Ca2Na2SeTeF2 (P4mm)
functional: SevenNet-0 (machine-learned potential)
average volume per atom: 22 Å³/atom

AuInO2 (R-3m)
functional: SevenNet-0 (machine-learned potential)
remark: without LO-TO splitting
ω_max(Γ): 585 cm^-1

KGeO6I (P312, No. 149), uniaxial [1-100] strain of +2.4%
functional: HSE06 hybrid DFT
average volume per atom: 15 Å³/atom

ScTiMo4 (F-43m, No. 216), in the unit cell of ScHfMo4
functional: DFT (PBEsol)
density of states within about 0.2 eV of the Fermi energy: 0.802 states/eV per atom
ħω_p (directional average): 4.867 eV
directionally averaged resistivity–mean free path product: 10.06 10⁻¹⁶ Ω m²

Sr2SnO3F2 (P4/nmm, No. 129)
functional: DFT (PBEsol)
computed Eg (direct): 2.567 eV

Ni2AuCu3 (P4/mmm, No. 123)
functional: HSE06 hybrid DFT
average volume per atom: 12 Å³/atom

Sc2IrPd (P4/mmm, No. 123)
functional: HSE06 hybrid DFT
average volume per atom: 17 Å³/atom

SrRhAl6 (P4/mmm, No. 123)
functional: r2SCAN+SOC
average volume per atom: 20 Å³/atom

Rb2PbZnF6 (Fm-3m)
functional: PET-MAD-S 1.6 (machine-learned potential)
average volume per atom: 17 Å³/atom

Ti2MnB2 (Cmmm, No. 65)
functional: SevenNet-0 (machine-learned potential)
ΔEf: -0.8 eV/atom

KNaZn2As2 (P-3m1)
functional: r2SCAN meta-GGA
average volume per atom: 24 Å³/atom

MgGeP2O8 (C2/m)
functional: PET-OMAD-S (machine-learned potential)
compression modulus: 93 GPa